Computed values

crystal	symmetry	system	method	remark	result
NiIn2Te4	I-4	neutral In vacancy (site 2 of 2), 35-atom cell, from the pure elements	DFT-LDA	doubtful: it includes the strain energy of another functional's geometry	energy of formation 1.89 eV
YTi2Co2	I4/mmm	(100)-oriented surface, 8.2 Å film	DFT-LDA	-	theoretical bandgap 0.00 eV